Calculated properties

indium monosulfide (InS) (space group P-6m2), at 1.5 GPa | PBE+D3(BJ) | enthalpy with the C2/m phase taken as zero 36.35 meV/atom
simple cubic Se (space group Pm-3m), at 4.5 GPa | PBEsol (remark: doubtful) | enthalpy with the C2/m phase taken as zero 0.320 meV/atom